| compound | symmetry | system | method | remark | result |
|---|---|---|---|---|---|
| YCoGa | P-62m | (10-10) surface, 11.9 Å film | HSE12s | doubtful: it includes the strain energy of another functional's geometry | surface energy σ 1.49 J/m^2 |
| tetragonal InGa4P3As2 | I-4m2, tetragonal | neutral P_i defect, relative to the pure elements, supercell of 30 atoms | SOGGA11 | doubtful: it includes the strain energy of another functional's geometry | energy of formation 2.79 eV |
| trigonal InGeGaTe3 | P3m1, trigonal | (11-20)-oriented surface, 6.3 Å thin film | DFT-HSE06 | doubtful: this k-mesh is coarse for a metal | EA 4.26 eV |
| tetragonal TiNbRu2 | P4/mmm, tetragonal | Ta_Nb defect, 1 out of 8 | DFT-r2SCAN | - | substitutional energy -0.28 eV |